{"compound": "cubic MnNiO₂", "space_group": "Fd3̄m", "method": "PW91", "remark": "not the ground state; doubtful", "density of states within about 0.4 eV of the Fermi level [states/eV per atom]": 0.820, "spin polarisation near the Fermi level [%]": -16.27}
{"compound": "orthorhombic MoNbSe₈W₂", "space_group": "Imm2", "system": "(010) plane strained biaxially by +1.5%", "method": "optB88-vdW", "remark": "doubtful", "density of states within about 0.4 eV of the Fermi level [states/eV per atom]": 0.276}
{"compound": "cubic Co₅Zn₈", "space_group": "I4̄3m", "method": "RPBE", "density of states within about 0.4 eV of the Fermi level [states/eV per atom]": 0.876, "spin polarisation near the Fermi level [%]": -50.84, "largest spin moment on one atom [μB]": 1.393}
{"compound": "Ni4Ag5Sn3", "space_group": "P3m1", "system": "at 6 GPa", "method": "GGA-PBEsol", "density of states within about 0.4 eV of the Fermi level [states/eV per atom]": 0.493}
{"compound": "orthorhombic Si₄Ta₃Zr", "space_group": "Cmc2₁", "method": "GGA-PBEsol", "density of states within about 0.4 eV of the Fermi level [states/eV per atom]": 0.496}
{"compound": "hexagonal Ge₃Ru₈Si", "space_group": "P6̄m2", "system": "in the unit cell of Co₈SiGe₃", "method": "GGA-PBE", "remark": "doubtful: the average over energy may be far from the value at the Fermi level itself, and can even change the other way", "density of states within about 0.4 eV of the Fermi level [states/eV per atom]": 0.999}
{"compound": "Mn3AgN", "space_group": "P-4m2", "system": "+2% biaxial strain in the (001) plane", "method": "GGA-PBEsol", "density of states within about 0.4 eV of the Fermi level [states/eV per atom]": 0.822, "largest spin moment on one atom [μB]": 3.051, "energy relative to the unstrained cell [meV/atom]": 7.425, "mean in-plane stress, positive in tension [GPa]": 5.121, "experiment": "unstrained Mn3AgN (Pm-3m): ordered moment 3.1 μB (for Mn)"}
{"compound": "WMoAl10", "space_group": "P312", "system": "at 4 GPa", "method": "MS2", "density of states within about 0.4 eV of the Fermi level [states/eV per atom]": 0.169}
{"compound": "monoclinic CoGe₄Ni₂Ru", "space_group": "Pm", "system": "(001) biaxial strain, ε_∥ = +3%, ε_⊥ = 0", "method": "optB86b-vdW", "density of states within about 0.4 eV of the Fermi level [states/eV per atom]": 0.485}
{"compound": "tetragonal Al₈LuMn₄", "space_group": "I4/mmm", "system": "shear strain of +1.2% between the [110] and [001] directions", "method": "WC", "density of states within about 0.4 eV of the Fermi level [states/eV per atom]": 0.659}
{"compound": "klockmannite CuSe", "space_group": "P63/mmc", "method": "SCAN", "density of states within about 0.4 eV of the Fermi level [states/eV per atom]": 0.324}
{"compound": "rhombohedral Ag₁₇La₂", "space_group": "R3̄m", "system": "in the unit cell of La₂Zn₁₇", "method": "r²SCAN", "density of states within about 0.4 eV of the Fermi level [states/eV per atom]": 0.415}
{"compound": "orthorhombic Hf₃NbO₈", "space_group": "Amm2", "method": "WC", "remark": "doubtful", "density of states within about 0.4 eV of the Fermi level [states/eV per atom]": 0.315}
{"compound": "orthorhombic Al₆Re", "space_group": "Cmcm", "system": "ε_[100] = +2.4%, uniaxial", "method": "GGA-PBE", "density of states within about 0.4 eV of the Fermi level [states/eV per atom]": 0.245}
{"compound": "monoclinic Al₂B₄N₅P", "space_group": "Cm", "method": "rev-vdW-DF2", "density of states within about 0.4 eV of the Fermi level [states/eV per atom]": 0.092}
{"compound": "monoclinic O₄TiV", "space_group": "P2₁/c", "system": "(001) plane strained biaxially by -1.5%", "method": "LDA", "density of states within about 0.4 eV of the Fermi level [states/eV per atom]": 0.431, "spin polarisation near the Fermi level [%]": 87.28, "largest spin moment on one atom [μB]": 1.036}